Simulation summary

Crystal; Space group; Case; Functional; Calculated band-gap energy [eV]
triclinic indium palladium bismuth antimonide (InPd4BiSb2); P1; -; HISS; 0.00
1T-TaS2; -; -; hybrid DFT (HSE06); 0.00
tetragonal Sc5RhPd4 intermetallic; P4/mmm; +1% (100) biaxial strain; DFT (r2SCAN); 0.00
rhombohedral ZrMnZn3Hg intermetallic; R3m; uniaxial strain ε = +2.4% along [0001]; hybrid DFT (HSE06); 0.00
rhombohedral rubidium thallium hydride (Rb4TlH5); R-3m; -; HSEsol; 1.06
cubic MgAu2Ga intermetallic; Fm-3m; +2.4% (001) biaxial strain; hybrid DFT (HSE06); 0.00
monoclinic Cd4ZnHgSe5Te; Cm; uniaxial strain ε = +3% along [001]; HLE16; 1.05
hexagonal uranium nickel antimonide (UNiSb); P63/mmc; -; DFT (LDA); 0.00
rhombohedral PbCd3S3Se; R3m; at 6 gigapascals; N12; 1.28
WOBr2I2; P1; -; rev-vdW-DF2; 0.39
monoclinic C10H4Cl2N4Te4; P21/c; -; HSE06+D3; 1.63
C4H12F4O2Se2Sn2; P-1; at 4 GPa; HSE06+D3(BJ); 4.54